Calculated properties

[HSE06 (relaxed in HSE06)] oxygen vacancy point defect in non-crystalline InGaZnO4, model 2 (168 atoms/cell) (remark: a learned potential made the glass; not checked against measurements): E_m (long-range, from the deepest site), q = +2 = 1.24 eV